optB88-vdW//rev-vdW-DF2 run on the reaction CH3NHC* → CH3NC* + H* on Si-terminated MnP-type RhSi(011) (axes b < a < c) (remark: not checked against measurements) finished: reaction energy (each species adsorbed separately) = -0.15 eV
HSE06 on r2SCAN geometries run on amorphous InGaZnO4, Zn atom (bonded to 4 O; 3.84 Å from the defect) at interstitial H (charge +1; as a hydroxyl; nearest metals Ga at 2.4 Å, Zn at 2.6 Å, Ga at 2.6 Å, Ga at 3.1 Å and Zn at 3.1 Å) (remark: such values missed their lab check; a learned potential made the glass) finished: quadrupole coupling C_Q of ⁶⁷Zn = 16.1 MHz
PBEsol on HSE06 geometries run on GaN, pair made of a gallium monovacancy and substitutional germanium on the gallium site (V_Ga–Ge_Ga), Q = 0, S = 1, ~C1 finished: net spin on all the Ga atoms = 0.01 electrons, net spin on all the Ge atoms = 0.00 electrons, net spin on all the N atoms = 1.99 electrons
r2SCAN on r2SCAN+rVV10 geometries run on hydroxylated monoclinic HfO2(-111) surface (2.3 terminal OH/nm², 2.3 bridging OH/nm²), C atom (bonded to 3 H and Al, and to Hf of the surface) of intact adsorbed AlMe2(OiPr), 0.76 nm⁻² coverage finished: Bader charge of C (ground state) = -0.69 e, Bader charge of C (with the core hole, counting its charge) = -1.36 e, adsorbate's gain of Bader electrons with the core hole (which overstates the charge transfer) = 0.18
DD-PBE0 on HSE06 geometries run on hexagonal La2O3 (space group #164), substitutional fluorine on the oxygen site (F_O), charge state 0, spin-1/2, near-C3v symmetry, at the O site coordinated by 6 La (mean distance 2.73 Å) (remark: this charge is never the stable one; the defect's images may have set the spin's place) finished: net spin on all the F atoms = 0.02 electrons, net spin on all the La atoms = 0.50 electrons, net spin on all the O atoms = 0.48 electrons
rev-vdW-DF2 run on CH3CH2OH* → CH2CH2OH* + H* on ethylbenzene-precovered Ru(0001) (1.3 molecules/nm²), 1.59 nm² cell, PhEt: ethylbenzene (remark: this method missed its lab check on clean surfaces' barriers; any barrier to entering the layer is left out) finished: energy of the transition state relative to the gas-phase reactant = 0.13 eV
r2SCAN+rVV10 run on single molybdenum adatom on Cu(111) whose surface layer is a quarter Ag (remark: this method missed its lab check on metal adatoms; the added element's arrangement is assumed) finished: adsorption energy from the free atom (negative if bound) = -2.741 eV
transition-state theory on rev-vdW-DF2//r2SCAN+rVV10 (no better than guessing on published processes) run on bare Cu(111) vs. amorphous Si3N4, NH2 and NH densities 4.3 and 4.3 nm⁻², initial uptake of HfCl4 after the inhibitor pivalic acid (100 Pa; a layer with a one-molecule gap in each cell wherever it stays), precursor gas at 10 Pa (remark: this method missed its lab check on sticking probabilities; first steps on ideal surfaces, not a film's selectivity; one patch of a glass that a learned potential made; the limits are for a further step that takes 1 s or no time; the slab has a lower form; this approach missed its lab check on selectivity; uptake on Cu(111) is rough; uptake on Si3N4 is rough) finished: lower limit of log10 of the uptake rate on Cu(111) over that on Si3N4 (350 °C) = 8.7, upper limit of log10 of the uptake rate on Cu(111) over that on Si3N4 (350 °C) = 11.8
ωB97M-V with measured sublimation enthalpies and rev-vdW-DF2's formation energy of the solid run on net ALD reaction TiCl4(g) + 4 SiH3N(CH3)2(g) → TiSi2(s) + 8 H2(g) + 2 SiCl2(g) + 4 CH3NCH2(g) (remark: this method missed its lab check) finished: reaction enthalpy at 298 K = 7.07 eV
r2SCAN on r2SCAN+rVV10 geometries run on bare β-Si3N4 (0001) surface, surface N atom (bonded to Si, and to W of the adsorbate; 0.1 Å below the adsorbate-free surface's top heavy atom) beside reacted WF6 (split into F4W (on N and Si) and 2 × F (on Si)), 0.67 nm⁻² coverage (remark: the surface is metastable, as it has a lower form; other products may be lower) finished: Bader charge of N (ground state) = -1.32 e
HSE06 run on rutile TiO2 (space group P42/mnm), interstitial H (remark: a further charge may be stable; not checked against measurements) finished: highest stable charge = 1 e, lowest stable charge = 0.00 e
scalar-relativistic Hartree-Fock run on an isolated pair of neutral S and Te atoms, lowest electronic state found, spin-unrestricted (remark: unlike r2SCAN's) finished: net number of unpaired spins (0.35 Å apart) = 2, net number of unpaired spins (0.45 Å apart) = 4